Computed values

formula	space group	system	theory	remark	result
O(2×1)/Mo(110) with threefold-hollow adsorption at θ_O = 0.5	-	surface Mo atom (bonded to O and 10 Mo, and to S of the adsorbate; 1.1 Å below the adsorbate-free surface's top heavy atom) beside intact adsorbed H2S, surface coverage 0.89 nm⁻²	RPBE ΔSCF on r2SCAN+rVV10 geometries	at best metastable, as a reacted form is lower	core-level Mo 3d5/2 binding energy (from the Fermi level, calibrated to one measured line) 228.02 eV; core-level Mo 3d5/2 binding-energy shift (relative to the substrate's own line) 0.13 eV
aqueous conversion of [CuF2(OH)(H2O)]⁻ (square planar, doublet) to [CuF2(OH)]⁻ (T-shaped, doublet)	-	water gained or lost referenced to the liquid	PBE0-D3(BJ)/SMD//B3LYP-D4 with no outer waters	not checked against measurements	standard Gibbs energy change at 25 °C 11.0 kJ/mol
near-interface V_O in a Hf0.5Zr0.5O2/SiO2/Si(001) heterostructure	-	4.7 Å into the amorphous Hf0.5Zr0.5O2 from interface 3, the second interface of SiO2 with Hf0.5Zr0.5O2, at a site bonded to 2 Hf + 1 Zr	hybrid DFT (HSE06)	one site in one model; a metastable level; the glass itself may hold the carrier; includes a wider rearrangement of the stack; not converged with the cell's size; this method missed its lab check; includes rebonding	mass-weighted displacement ΔQ between the charge states (+1/0) 35.5 amu^½ Å
interstitial H in amorphous In-Ga-Zn oxide (In:Ga:Zn = 1:2:1)	-	171-atom sample no. 1	HSE06 + transition-state theory with r2SCAN prefactors	a learned potential made the glass; the activation energy is too high, to judge by measurements	activation energy of the defect's diffusivity (charge +1, 100 to 400 °C) 1.35 eV; log10 of the diffusivity's Arrhenius prefactor in cm²/s (charge +1, 100 to 400 °C) -0.9
wurtzite aluminum nitride	-	Al vacancy (VAl), charge 0, spin 3/2, about C3v symmetry, nucleus: N with 3 Al at 1.86 Å, 3.36 Å from the atom with the most spin	hybrid DFT (HSE06)	-	isotropic ¹⁴N hyperfine coupling a 10.1 MHz; axial ¹⁴N hyperfine coupling b (A∥ = a + 2b) 8.54 MHz; quadrupole coupling eQVzz/h of ¹⁴N 3.58 MHz; field-gradient asymmetry η 0.00; net spin on the atom (in its Voronoi cell) 0.547 electrons; net s spin on the atom (in its PAW sphere) 0.018 electrons
gas-phase reaction HMe-amd → CH3NCCH2 + CH3NH2	-	HMe-amd: N,N'-dimethylacetamidine	PBE0-D3(BJ)	-	magnitude of the transition state's imaginary frequency 1499 cm-1; C-H distance in the transition state (breaking bond) 1.541 Å; C-N distance in the transition state (breaking bond) 1.546 Å; N-H distance in the transition state (forming bond) 1.208 Å
short-circuited Pd/KNbO3/Pd heterostructure (tetragonal P4mm film, all layers (001)-oriented)	-	abrupt interfaces, fcc Pd strained to match a single-domain film of 16 cation planes, NbO2-terminated below and KO-terminated above, Pup state formed spontaneously from P_down	LDA on r2SCAN+rVV10 geometries	not checked against measurements; carriers spilled into the film in r2SCAN+rVV10, so barriers and fields reflect a pinned band edge, not the interface	out-of-plane electric field in the film (negative if it opposes the polarization) 1.4 MV/cm
a-In–Ga–Zn–O with cation ratio In:Ga:Zn = 4:1:1	-	In atom (bonded to 6 O; 3.66 Å from the defect) at an O vacancy holding one H (charge -1; as H on metal; the missing O was bonded to 3 In and 1 Zn; nearest metals Zn at 1.6 Å, In at 2.1 Å, In at 2.2 Å, In at 3.6 Å and In at 3.7 Å)	DFT (r2SCAN)	such values missed their lab check, which had only other elements; a learned potential made the glass; it may ionize in a larger cell; metals trap two of the electrons, and in HSE06 such forms are almost never as stable as charge +1; includes a lasting rearrangement of the glass; the sign means little, as η is near 1	quadrupole coupling C_Q of ¹¹⁵In 141 MHz; field-gradient asymmetry η 1
an isolated pair of neutral Na and Cs atoms	-	lowest electronic state found, spin-unrestricted	scalar-relativistic r2SCAN	the basis may hold a barely bound electron too tightly	net number of unpaired spins (0.35 Å apart) 0.00
La/P co-substituted anatase TiO2 with 1 La and 1 P on the Ti sublattice per 8 f.u.	-	relaxed to zero stress, lowest-energy configuration sampled	HSE06 on r2SCAN+rVV10 geometries	the same calculation in r2SCAN+rVV10 missed its lab check; the rutile cell is partly reconstructed; the anatase cell is probably only metastable; the anatase cell is partly reconstructed; these methods wrongly put other TiO2 phases below rutile	energy relative to the rutile phase -71.9 meV per formula unit
a free-standing (112) film of 8 cation layers cut from tetragonal (P42/nmc) Hf0.5Zr0.5O2	-	indexed on a 3.6 × 3.6 × 5.2 Å cell, Hf and Zr in alternate planes, 1×2 cell, bare	LDA on r2SCAN+rVV10 geometries	not checked against measurements	energy of the crystal that it was cut from relative to the bulk monoclinic (P21/c) phase 84.7 meV per cation
diamond cubic Si	Fd-3m	interstitial vanadium (V, which isn't a vacancy), net spin 3 μB at charge +2 and 4 μB at charge +1	DD-r2SCAN	this level is far from its measurements; such values missed their lab check	vertical emission energy if radiative (electron capture at charge +2) 0.73 eV; vertical photoionization energy (electron release from charge +1) 0.76 eV; vertical emission energy if radiative (hole capture at charge +1) 0.39 eV; vertical photoionization energy (hole release from charge +2) 0.42 eV
Cd2Lu	P6/mmm	-	hybrid DFT (HSE06)	not checked against measurements; the lattice has imaginary phonons at 295 K in one or more functionals	ballistic conductance per area (across the (0001) plane) 0.816 ×10¹⁵ S/m²; ballistic conductance per area (across the (10-10) plane) 0.589 ×10¹⁵ S/m²; ballistic conductance per area (across the (11-20) plane) 0.608 ×10¹⁵ S/m²; ballistic conductance per area (across the (10-11) plane) 0.789 ×10¹⁵ S/m²; ballistic conductance per area (mean over all planes) 0.707 ×10¹⁵ S/m²
the gas-phase ligand exchange Ru(Me-amd)2(CO)2 + Al(CH3)3 → Ru(Me-amd)(CH3)(CO)2 + Al(Me-amd)(CH3)2	-	Me-amd: N,N'-dimethylacetamidinate	ωB97M-V//ωB97X-D3(BJ)	-	Eckart tunneling factor at the highest transition state (100 °C) 1; Eckart tunneling factor at the highest transition state (200 °C) 1; Eckart tunneling factor at the highest transition state (300 °C) 1; Eckart tunneling factor at the highest transition state (400 °C) 1
zinc-blende InP	F-43m	C on P's site, charge -1, no free-carrier scattering, 1e20 defects/cm³	HSE06 (partly with r2SCAN force constants) + T-matrix and Boltzmann transport	the same calculation in r2SCAN missed its lab check on dopants that give free carriers; the defect's scattering is probably a little low	mean phonon-defect scattering rate (0.5 THz) 0.0046 ns⁻¹; mean phonon-defect scattering rate (1 THz) 0.15 ns⁻¹; mean phonon-defect scattering rate (1.5 THz) 2.8 ns⁻¹; mean phonon-defect scattering rate (2 THz) 20 ns⁻¹; mean phonon-defect scattering rate (3 THz) 87 ns⁻¹
glassy InGaZnO4	-	O atom (neighbours Ga at 1.98 Å (which has 5 O), Zn at 2.01 Å (4 O), In at 2.11 Å (5 O), In at 2.53 Å (6 O); 2.36 Å from the defect) at interstitial H (charge 0; as H on metal; nearest metals Zn at 1.7 Å, Ga at 2.4 Å, In at 2.7 Å, Zn at 2.8 Å and Ga at 2.9 Å)	LAK on r2SCAN geometries	a learned potential made the glass; the structure isn't a minimum in HSE06; this form is never the stable one in HSE06	isotropic ¹⁷O hyperfine coupling -73.0 MHz; principal ¹⁷O hyperfine value (smallest in size) -46.0 MHz; principal ¹⁷O hyperfine value (middle in size) -46.0 MHz; principal ¹⁷O hyperfine value (largest in size) -126 MHz
the reaction BHF2* → BF2* + H* on Ir(111)	-	-	rev-vdW-DF2	this method missed its lab check; no saddle was found on the path; a reactant or product has no intact minimum	energy of the proposed path's top relative to the gas-phase reactant -0.19 eV
gaseous SiH(NMe2)	-	name: (dimethylamido)hydridosilicon	PBE0-D3(BJ)//ωB97X-D3(BJ)	not checked against measurements	vertical ionization energy 8.28 eV; adiabatic ionization energy 7.92 eV
BN	F-43m	S on N's site, in its lowest form at each charge	hybrid DFT (HSE06)	not checked against measurements	change in formation energy at a hydrostatic volume change of -1.5% (charge +1, Fermi level at the valence band top) 351 meV; change in formation energy at a hydrostatic volume change of +1.5% (charge +1, Fermi level at the valence band top) -342 meV; change in formation energy at -2% biaxial strain in the (001) plane (charge +1, Fermi level at the valence band top) 846 meV; change in formation energy at +2% biaxial strain in the (001) plane (charge +1, Fermi level at the valence band top) -519 meV; change in formation energy at -1% strain under uniaxial stress along [110] (charge +1, Fermi level at the valence band top) 237 meV; change in formation energy at +1% strain under uniaxial stress along [110] (charge +1, Fermi level at the valence band top) -132 meV
thermal ALD of Ru on Ru(10-11) from RuO4, then N2H4	-	doses: 10 Pa for 2 s then 100 Pa for 10 s, with 5 s purges	a mean-field microkinetic model on r2SCAN+rVV10//rev-vdW-DF2 (worse than guessing on published processes)	this model missed its lab check; no growth of Ru, with solid RuO2 favoured; that may be false, as this functional puts deposition too far uphill	net Ru growth per cycle (300 °C) 0.073 atoms/nm²
Σ11 (113)[1-10] symmetric tilt grain boundary in CsCl-type IrAl	-	-	DFT (r2SCAN)	not checked against measurements	work of separation 3.75 J/m²
amorphous In-Ga-Zn oxide (In:Ga:Zn = 1:3:6)	-	O atom (bonded to 1 Ga and 3 Zn; 3.39 Å from the defect) at interstitial H (charge +1; as a hydroxyl; nearest metals Zn at 2.2 Å, Zn at 2.4 Å, Zn at 2.4 Å, Ga at 2.6 Å and Zn at 2.8 Å)	HSE06 on r2SCAN geometries	such values missed their lab check; a learned potential made the glass; includes a lasting rearrangement of the glass	quadrupole coupling C_Q of ¹⁷O -3.23 MHz
gallium nitride (GaN)	P63mc	Mg_Ga at a perfect a-type screw dislocation in the basal plane, Burgers vector 1/3⟨11-20⟩, line along ⟨11-20⟩, core structure: shuffle set, in the middle of a six-membered ring, one defect per 12.7 Å of line	HSE06 on r2SCAN geometries	not checked against measurements	most stable charge state (at the core, Fermi level at mid-gap) -1 e; most stable charge state (in the bulk, Fermi level at mid-gap) -1 e; transition level above the bulk valence band (0/-1, at the core) 0.42 eV
reaction Al(C2H5)(acac)* → Al(acac)* + C2H5* on Al/Rh-terminated RhAl(110)	-	acac: acetylacetonate	r2SCAN+rVV10//rev-vdW-DF2	the same calculation in rev-vdW-DF2 missed its lab check	activation barrier from the adsorbed reactant 0.91 eV
an isolated pair of neutral Xe and Bi atoms	-	lowest electronic state found, relative to the separate atoms	scalar-relativistic r2SCAN	not checked against measurements	interaction energy (0.9 Å apart) 628.8 eV; interaction energy (1 Å apart) 404.4 eV; interaction energy (1.1 Å apart) 265.4 eV
surface step Ta(CH3)3Cl2* + AlCl2* → Ta(CH3)3Cl* + AlCl3* on the aluminum-terminated (110) face of Al3Ta	-	-	harmonic transition-state theory on RPBE//rev-vdW-DF2	the barrier may be too low, as DFT didn't follow the whole path; no saddle, as the path falls straight to the products	log10 of the backward rate constant in s⁻¹ (300 °C, per site at unit coverages) -4.4
β-gallium oxide	-	C–vacancy complex (CO–VO), charge +1, spin 1/2, on the O site with 3 Ga at a mean 1.91 Å and the O site with 4 Ga at a mean 2.01 Å, about Cs symmetry, nucleus: Ga with 4 O at 1.79 to 2.04 Å, part of the defect, 4.96 Å from the atom with the most spin	DD-PBE0 on HSE06 geometries	this charge is never the stable one	quadrupole coupling eQVzz/h of ⁶⁹Ga 62.1 MHz; net spin on the atom (in its Voronoi cell) 0.000 electrons
β-silicon nitride	-	substitutional Al impurity at the Si site (AlSi), in the q = -1 charge state	hybrid DFT (HSE06)	its small supercell probably lowers the symmetry	distance from Al to N (the 4 nearest N) 1.83 Å; stretching force constant between Al and N (the 4 nearest N) 12.7 eV/Å²
Co(0001), with a full layer of H in fcc hollows	-	H2 adsorbed, 0.84 nm² cell	transition-state theory on r2SCAN+rVV10	not checked against measurements	log10 of the prefactor of molecular desorption in s⁻¹ (250 °C) 11.3; log10 of the rate constant of molecular desorption in s⁻¹ (150 °C) 11.8; log10 of the rate constant of molecular desorption in s⁻¹ (250 °C) 11.7; log10 of the rate constant of molecular desorption in s⁻¹ (350 °C) 11.6; log10 of the rate constant of molecular desorption in s⁻¹ (450 °C) 11.6
loss of one I atom from adsorbed SiFI2 to the surface, forming SiFI* and I*, on Si-terminated MoSi2(112) in the tetragonal phase	-	-	RPBE//rev-vdW-DF2	not checked against measurements	reaction energy (each species adsorbed separately) -0.44 eV
interstitial H near the interface of amorphous HfO2 on amorphous In3GaZn2O8	-	0.6 Å into the amorphous HfO2 from interface 1, bonded to 1 O at charge +1, bonded to 2 Hf + 1 Zn at charge -1, Fermi level at the VBM of amorphous In3GaZn2O8, against H2 molecules	hybrid DFT (HSE06)	one site in one model; not checked against measurements	formation energy (charge +1) -2.48 eV; formation energy (charge 0) 2.40 eV; formation energy (charge -1) 3.80 eV
SiO2 on Si(111)	-	O atom (bonded to 2 Si at 1.60 to 1.61 Å with an angle of 149°; 5.5 Å into the amorphous SiO2 from the interface) in a stack	HSE06 ΔSCF	atoms' shifts narrowly missed their lab check; one small model of the interface	core-level O 1s binding-energy shift (relative to the mean line inside the amorphous SiO2) -0.06 eV